Computed values

InSiS3 (P-31m, #162) was studied in HSE06 hybrid DFT, where its calculated direct band gap equals 2.93 eV and its calculated band gap with SOC equals 2.12 eV.
Within HSE06 hybrid DFT, PdCrO4 (I41md) is found to have a calculated direct band gap of 1.31 eV.
Within HSE06 hybrid DFT, BaAgInTe3 (P21/m, #11) is found to have a calculated direct band gap of 1.02 eV, a calculated band gap with SOC of 0.86 eV and a calculated smallest same-k valence-to-conduction gap with SOC of 0.86 eV.
C5H9ErN2O8 (C2221) was studied in HSE06 hybrid DFT (remark: 4f levels left out), where its calculated direct band gap equals 6.41 eV.